We ran r²SCAN on In₆Ni₃La in Pmmn and found that its mean Bader basin volume (La) is 23.5 Å³, its mean Bader basin volume (Ni) is 15.3 Å³ and its mean Bader basin volume (In) is 22.0 Å³.
When C₈H₆ClF₃N₂O₄ in P1̄ is calculated with r2SCAN+rVV10, the mean Bader basin volume (C) is 9.1 Å³, the mean Bader basin volume (H) is 4.9 Å³, the mean Bader basin volume (O) is 16.4 Å³, the mean Bader basin volume (N) is 13.5 Å³, the mean Bader basin volume (Cl) is 5.4 Å³ and the mean Bader basin volume (F) is 15.1 Å³.
We ran r²SCAN on Pt₄Pd₅Mg₂ in P1̄ and found that its mean Bader basin volume (Mg) is 5.2 Å³, its mean Bader basin volume (Pd) is 16.4 Å³ and its mean Bader basin volume (Pt) is 18.7 Å³.
We ran r²SCAN on Ca₈Sr₂Ba₃ in C2/m and found that its mean Bader basin volume (Ba) is 47.8 Å³, its mean Bader basin volume (Sr) is 38.4 Å³ and its mean Bader basin volume (Ca) is 56.0 Å³.
When MoGa₂ScO₆ in C2/c is calculated with r2SCAN+U, the mean Bader basin volume (Sc) is 8.3 Å³, the mean Bader basin volume (Ga) is 8.7 Å³, the mean Bader basin volume (Mo) is 12.6 Å³ and the mean Bader basin volume (O) is 13.4 Å³.
We ran r²SCAN on ZrTi2ZnN in P4/mmm and found that its mean Bader basin volume (Zr) is 15.2 Å³, its mean Bader basin volume (Ti) is 12.3 Å³, its mean Bader basin volume (Zn) is 23.1 Å³ and its mean Bader basin volume (N) is 12.0 Å³.
We ran r²SCAN on SrCaMg2In4 in R-3m and found that its mean Bader basin volume (Sr) is 22.9 Å³, its mean Bader basin volume (Ca) is 15.2 Å³, its mean Bader basin volume (Mg) is 9.1 Å³ and its mean Bader basin volume (In) is 42.5 Å³.
We ran r²SCAN on CuGdOTe in P4/nmm and found that its mean Bader basin volume (Gd) is 16.0 Å³, its mean Bader basin volume (Cu) is 14.2 Å³, its mean Bader basin volume (O) is 12.9 Å³ and its mean Bader basin volume (Te) is 32.6 Å³.